Computed values

compound	system	method	remark	result
amorphous Al2O3 with 7.2 OH/nm²	bis(cyclopentadienyl)ruthenium adsorbed, surface cell area 1.11 nm²	optB88-vdW//r²SCAN+rVV10	not checked against measurements; one patch of a glass that a learned potential made; the slab has a lower form	molecular adsorption energy (negative if bound) -1.02 eV
H_i in a-In-Ga-Zn-O (In:Ga:Zn = 1:3:6)	E_F at the CBM, referenced to ½H2	HSE	a learned potential made the glass; the activation energy is too high, to judge by measurements	standard deviation among samples of the sum E_f(most stable site) + long-range E_m, charge +1 0.08 eV
(0001) surface of β-Si3N4 bearing 6.0 NH2 and 6.0 NH per square nanometer	band of the Si-N stretch of NH2 bonded to Si (mixed with the bend of NH bonded to two Si; motion of the slab's own bonds; one mode per cell) at the reacting site after the step N-H* + SiMe2(NMe2)2 → N-SiMe2(NMe2)* + HNMe2, 1.5 nm² surface cell	r²SCAN+rVV10	such values missed their lab check in r2SCAN+rVV10; the product may have lower forms	vibrational frequency in the harmonic approximation 858 cm⁻¹
the aqueous cleavage of the Ti-N bond of Ti(OOH)(OH)2-NHTi(OH)3 (a cluster model of titanium nitride in peroxide) by HF with H3O⁺	3 further explicit waters, etchant at 1 mol/L, its parts already together, a path on which the metal first binds the new group	ωB97M-V/C-PCM//B3LYP-D4	this method missed its lab check; the change with temperature is unreliable; rough, as its top isn't a saddle; the metal has fewer neighbors than in many solids, so may react far more easily than its film; the metal may hold too few waters; ωB97M-V's barriers on metals are below measured ones; forms with a further bridge, which can be much lower, were left out	log10 of the Eyring rate constant per bond (s⁻¹) at 80 °C and 1 M preassociated etchant 10.3
hydroxylated monoclinic HfO2(-111), with 2.3 terminal OH and 2.3 bridging OH per nm²	N atom (bonded to 2 C and Si, and to Hf of the surface) of intact adsorbed SiMe3(NMe2), coverage 0.76 per nm²	r²SCAN ΔSCF on r²SCAN+rVV10 geometries	its lab check passed, but had no case like this	N 1s binding energy (referenced to the vacuum level of the adsorbate-free surface, calibrated to one measured line) 404.13 eV
the reaction COOH* → CO* + OH* on Al-terminated RuAl(100)	-	optB88-vdW//rev-vdW-DF2	the same calculation in rev-vdW-DF2 missed its lab check	forward activation barrier from the adsorbed reactant 0.56 eV
gaseous SiH3OH	-	PBE0-D3(BJ)	-	d_O-H 0.96 angstrom; d_Si-O 1.65 angstrom; shortest Si-H interatomic distance 1.480 angstrom; longest Si–H bond distance 1.49 angstrom
the gas-phase reaction Al(N(CH3)2)2(acac) → Al(CH3C(O)CHC(CH2)O)(N(CH3)2) + HN(CH3)2	acac: acetylacetonate	RPBE//PBE0-D3(BJ)	not checked against measurements	heat of reaction, ΔH, at 298 K 140.5 kJ/mol